Simulation summary

reaction Ir(C2H4)2(Cp)* → Ir(C2H4)2* + (Cp)* on Ir(211) precovered with 1.6 (Cp) per nm², in-plane cell area 1.82 nm² / rev-vdW-DF2 (remark: this method missed its lab check on clean surfaces' barriers; an adsorbate's ring lies on the surface, and has nearly left its metal; the barrier may be too high, as the path starts above the reactants' lowest state; the saddle has no imaginary mode on a rigid slab) / activation energy (E$_a$) relative to the adsorbed reactant state: 0.29 eV
SiHOC(CH$_3$)(CHC(CH$_3$)(O))(ads) → acac(ads) + SiH(ads) on CoSi$_2$(110) (Co/Si-terminated), acac: acetylacetonate / rev-vdW-DF2 (remark: this method missed its lab check; the surface itself rearranges; only an estimate, as no saddle converged) / activation energy (E$_a$) relative to the adsorbed reactant state: 0.39 eV
the reaction CH3CH(CH3)OH* → CH3C(CH3)OH* + H* on Ru(0001) precovered with 1.3 dmbd per nm², 1.59 nm² cell, dmbd: 2,3-dimethylbutadiene / RPBE//rev-vdW-DF2 (remark: the reactant is unbound in this method, so this means little) / activation energy (E$_a$) relative to the adsorbed reactant state: 1.17 eV
the reaction AlHCl2* → AlCl2* + H* on Al-terminated NiAl(100) / rev-vdW-DF2 (remark: this method missed its lab check) / activation energy (E$_a$) relative to the adsorbed reactant state: 0.40 eV / TS energy vs. gas-phase reactant: -2.19 eV